Simulation summary

Q: What does r2SCAN+rVV10//rev-vdW-DF2 give for beta′-MoO3 [P2_1/c, #14] (remark: not checked against measurements)?
A: The harmonic formation enthalpy at 298 K relative to solid Mo and gaseous O2 at 1 bar is -2.078 eV/atom.

Q: What does transition-state theory on rev-vdW-DF2 on r2SCAN+rVV10 geometries give for one H2O molecule in amorphous InGaZnO4 (remark: not checked against measurements; a learned potential made the glass; for the intact gas, which may also react with the glass; may be too low, as a cell with no path isn't counted; uncertain by an order of magnitude or more; a real film may be far more permeable; in some cells the gas reacts beyond the saddle)?
A: The log10 of the permeability in mol/(m s Pa) (dilute gas, 25 °C, median from one cell) is -63.3, the log10 of the permeability in mol/(m s Pa) (dilute gas, 200 °C, median from one cell) is -45.9 and the log10 of the permeability in mol/(m s Pa) (dilute gas, 400 °C, median from one cell) is -37.1.

Q: What does ωB97X-D3(BJ) give for gaseous Co(MeCp)(CO)⁻ (doublet, anion of: carbonyl(methylcyclopentadienyl)cobalt)?
A: The Hirshfeld charge of the cobalt atom is -0.07 e, the Hirshfeld charge on the MeCp ligand is -0.50 e, the net Hirshfeld charge on coordinated CO is -0.43 e, the spin population (Hirshfeld) of the cobalt atom is 1.31, the Hirshfeld ρ_spin(MeCp) is 0.03 and the sum of Hirshfeld spin populations on C and O of the carbonyl ligand is -0.34.

Q: What does r2SCAN ΔSCF on r2SCAN+rVV10 geometries give for a C atom (bonded to 3 H and Si; one of 3 alike) of intact adsorbed SiMe3F on unpassivated silicon (100) in the p(2×2) tilted-dimer structure (θ = 0.85 nm⁻²) (remark: not checked against measurements; at best metastable, as a reacted form is lower)?
A: The core-level C 1s binding-energy shift (relative to C bonded to 3 H and Si in gaseous SiMe3F) is -0.21 eV, the initial-state part of the C 1s shift (relative to C bonded to 3 H and Si in gaseous SiMe3F) is 1.27 eV and the final-state (screening) part of the C 1s shift (relative to C bonded to 3 H and Si in gaseous SiMe3F) is -1.48 eV.

Task: estimate the r2SCAN result for an O atom (bonded to 4 Zn; 3.21 Å from the defect) (the higher in coupling of 2 such) at an O vacancy (charge 0; the missing O was bonded to 4 Zn; nearest metals Zn at 1.7 Å, Zn at 1.9 Å, Zn at 2.1 Å, Zn at 2.8 Å and Zn at 2.9 Å) in amorphous oxide of In and Zn in the atomic ratio 1:5 (remark: such values missed their lab check; a learned potential made the glass; it may ionize in a larger cell).
Answer: C_Q(¹⁷O) 1.58 MHz and asymmetry ηQ of the quadrupole coupling tensor 0.35

Q: What does B2GP-PLYP-D3(BJ)//ωB97X-D3(BJ) give for the gas-phase dissociative electron attachment e⁻ + AsMe2(NCO) → AsMe2⁻ + NCO (remark: not checked against measurements)?
A: The thermodynamic threshold (T = 0 K) is 3.01 eV.

Q: What does harmonic transition-state theory on r2SCAN+rVV10//rev-vdW-DF2 give for the formation of cyclo[CH2CHCHCHCHCH]* and H* from 1,3-cyclohexadiene adsorbed on Ru(0001) (chd: 1,3-cyclohexadiene) (remark: the same calculation in rev-vdW-DF2 missed its lab check on barriers)?
A: The log10 of the forward rate coefficient in s⁻¹ at 200 °C is 13.0, the log10 of the forward rate coefficient in s⁻¹ at 300 °C is 13.1, the log10 of the forward rate coefficient in s⁻¹ at 400 °C is 13.1, the log10 of the reverse rate constant in s⁻¹ at 300 °C, per site at unit coverages is 4.8 and the log10 γ at 300 °C, γ = reaction probability per gas-surface collision is 0.0.

Q: What does rev-vdW-DF2//r2SCAN+rVV10 give for the reaction hexyne → C6H9* + H* (by C-H scission; hexyne = 3-hexyne) on clean (110) facet of Mo (lateral cell area: 1.12 nm²) (remark: not checked against measurements)?
A: The reaction energy to the adsorbed products relative to the separated reactants (annealed surface) is -4.16 eV.

Task: estimate the r2SCAN-D4/SMD//B3LYP-D4 result for the solution-phase reaction HBr + Ga(OH)2(PH2)(H2O) → PH3 + GaBr(OH)2(H2O) (solvent: water) (in pure water, 1 M undissociated molecules, continuum solvation only) (remark: checked against only a few measurements).
Answer: ΔG of reaction (25 °C) -89.6 kJ/mol

Q: What does ωB97M(2)//PBE0-D3(BJ) give for the gas-phase reaction AsMe → As + Me?
A: The bond strength as the dissociation enthalpy at T = 298 K is 236.3 kJ/mol.

Q: What does r2SCAN+rVV10 on rescaled rev-vdW-DF2 geometries give for the Sc_Si defect 2.5 Å beneath the Ni/Si-terminated (111) surface of NiSi (lattice constants ordered b < a < c) (remark: the same calculation in rev-vdW-DF2 missed its lab check on pure metals)?
A: The reaction energy ΔE for host + Sc(s) → Sc-substituted host + Si(s) is -0.14 eV and the energy of segregation from the corresponding site 4.9 Å deep to this site (negative if favorable) is -0.23 eV.

Task: estimate the r2SCAN-D4/SMD//B3LYP-D4 result for the aqueous cleavage of the Si-O bond of SiF2-O in the ring SiF2O(SiH2O)2 (a cluster model of strained SiO2) by HF with H3O⁺ (1 M pre-complexed etchant, +3 explicit H2O, associative route) (remark: this method missed its lab check).
Answer: G_rel of the reactant complex (RC) at 25 °C, with the infinitely separated reactants set to zero 24.2 kJ/mol, G(TS1) − G(separated reactants) for Si–F bond formation with H transfer at 25 °C 60.5 kJ/mol, Gibbs free energy of the first intermediate (adduct) relative to the separated reactants at 25 °C 50.1 kJ/mol, ΔG(separated reactants → adduct Int2) at 25 °C 37.6 kJ/mol and free energy of the product complex with respect to the isolated reactants at 25 °C 13.0 kJ/mol

Task: estimate the PBEsol + Boltzmann transport with a constant mean free path result for AsCNb2 MAX phase (r2SCAN-relaxed structure) (remark: not checked against measurements).
Answer: transverse orbital magnetoresistance Δρ/ρ at Bλ = 100 T nm (averaged over three axes) 0.78 %, transverse orbital magnetoresistance Δρ/ρ at Bλ = 1000 T nm (averaged over three axes) 27 %, orbital Δρ∥/ρ0 averaged over three axes at Bℓ = 100 T·nm 0.48 % and orbital Δρ∥/ρ0 averaged over three axes at Bℓ = 1000 T·nm 14 %

Q: What does r2SCAN+rVV10 give for the etch step (*CH2)SiF2(CH3) + HF(g) → *CH3 + SiF3(CH3)(g) (HF breaking the last Si-C back bond) on α-cristobalite SiO2(101) with 4.9 single silanols per nm² (1.63 nm² cell) (remark: this method missed its lab check on barriers)?
A: The intrinsic activation barrier (referenced to the adsorbed reactants) is 1.81 eV, the ΔE‡ measured from the separated reactants is 1.18 eV and the ΔE‡_rev (adsorbed products → TS) is 2.73 eV.

Q: What does LAK on r2SCAN geometries give for an O atom (neighbours Ga at 1.81 Å (which has 3 O), Zn at 1.94 Å (4 O), Zn at 1.96 Å (4 O); 3.23 Å from the defect) at an O vacancy (charge +1; the missing O was bonded to 1 In, 1 Ga and 2 Zn; nearest metals Ga at 1.9 Å, Zn at 1.9 Å, In at 2.1 Å, Zn at 2.4 Å and In at 3.3 Å) in a-In–Ga–Zn–O with cation ratio In:Ga:Zn = 1:1:2 (remark: a learned potential made the glass; it may ionize in a larger cell; this form is never the stable one in HSE06)?
A: The site-projected s spin magnetisation (PAW sphere) is 0.003 electrons and the np↑ − np↓ within the atomic PAW sphere is 0.065 electrons.

Q: What does ωB97M-V//ωB97X-D3(BJ) give for gaseous RuMeF3⁺ (doublet, rearranged, cation of: trifluoro(methyl)ruthenium) (remark: a ground state's spin is unsure; spin-contaminated; lacks the spin-orbit correction)?
A: The electronic energy difference E(quartet) − E(doublet) is 0.44 eV.

Q: What does PBEsol ΔSCF on r2SCAN+rVV10 geometries give for a surface Cu atom (bonded to 9 Cu, and to O of the adsorbate; 0.1 Å above the adsorbate-free surface's top heavy atom; one of 6 alike) beside reacted O3 (split into O2 (on Cu) and O (on Cu)) on bare Cu(111) (coverage 1.14 per nm²) (remark: other products may be lower)?
A: The BE(Cu 2p3/2) relative to the Fermi edge with single-line experimental calibration is 932.45 eV and the Cu 2p3/2 core-level shift with respect to the substrate line is -0.37 eV.

Q: What does PBEsol + harmonic transition-state theory on rescaled r2SCAN geometries and vibrations give for diffusion of interstitial H in CNb [Fm-3m, #225] (without tunneling correction) (remark: not checked against measurements; the barrier differs much at the rougher settings that chose the path; most of the impurity would be trapped at vacancies, so a measured diffusivity would be lower)?
A: The log10 of the diffusion coefficient in m²/s at 100 °C is -9.6, the log10 of the diffusion coefficient in m²/s at 400 °C is -8.1, the log10 of the diffusion coefficient in m²/s at 800 °C is -7.4, the effective activation energy of diffusivity, −kB d(ln D)/d(1/T), at 400 °C is 0.26 eV and the log10 D0 (D0 in m²/s, T = 400 °C) is -6.2.

Task: estimate the DD-PBE0 on HSE06 geometries result for an In dopant on an Al site in α-Al2O3 [R-3c, #167] (charge -1, spin 1/2, about C3 symmetry, nucleus: O with 4 Al at 1.80 to 2.03 Å, 4.23 Å from the atom with the most spin, mean of 3 alike) (remark: this charge is never the stable one).
Answer: isotropic hyperfine parameter a for ¹⁷O -9.39 MHz, ¹⁷O dipolar hyperfine coupling T (A∥ = a_iso + 2T) -0.65 MHz and Voronoi atomic spin population ρ 0.005 electrons

Task: estimate the LDA result for wurtzite-type AlN with magnesium substituted on 16.7% and tantalum on 8.33% of the cation sites (zero stress, one Al36Mg8Ta4N48 special quasirandom structure (SQS)).
Answer: static dielectric constant perpendicular to c at fixed strain 8.86 and κ33 (static, fixed strain) 10.90

Task: estimate the r2SCAN+rVV10 result for a free-standing (111) film of 5 cation layers cut from polar orthorhombic (Pca21) ZrO2 (polar axis c, with 3 HCl taken up on each face per 46 Å² cell) (remark: not checked against measurements; includes the effect of the field from its faces' net charge; it may have no barrier to the lower form; only metastable).
Answer: excess normal force per unit width per face along the 7.17 Å cell edge (positive in tension) -1.45 N/m, half the slab's total excess 2D stress perpendicular to the 7.17 Å lattice vector (tensile positive) -1.62 N/m and absolute excess shear stress per surface along the 7.17 Å lattice vector 0.82 N/m

Task: estimate the B3LYP-D4/C-PCM result for the second transition state for V–O bond cleavage in VO(OH)2-OVO(OH)2 (V2O5 cluster model) by HF in aqueous solution (3 further explicit waters, etchant at 1 mol/L, a path on which the metal first binds the new group; at this point: V-O breaks).
Answer: V-O bond distance (bond to the leaving group) 2.612 angstrom and magnitude of the unstable-mode frequency 67 cm-1

Q: What does r2SCAN with HSE06 band edges give for Rh on Ti's site in tetragonal BaTiO3 [P4mm] (in the growth that favours it most, with chemical potentials relative to the elements of -0.9 eV for Rh and -8.58 eV for Ti) (remark: the perfect host is probably unstable at 0 K; the defect may not keep this charge in a larger cell; not checked against measurements)?
A: The formation energy at the VBM for charge state -3 is 8.22 eV.

Task: estimate the DD-PBE0 on HSE06 geometries result for an In vacancy next to a Ga dopant on an In site in bixbyite In2O3 [Ia-3, #206] (charge 0, spin 1/2, on the In site with 6 O at a mean 2.19 Å and the In site with 6 O at a mean 2.19 Å, about C1 symmetry, nucleus: O with 1 O at 1.31 Å and 2 In at 2.45 to 2.49 Å, with the most spin).
Answer: isotropic hyperfine parameter a for ¹⁷O -49.5 MHz, ¹⁷O dipolar hyperfine coupling T (A∥ = a_iso + 2T) -86.6 MHz and Voronoi atomic spin population ρ 0.495 electrons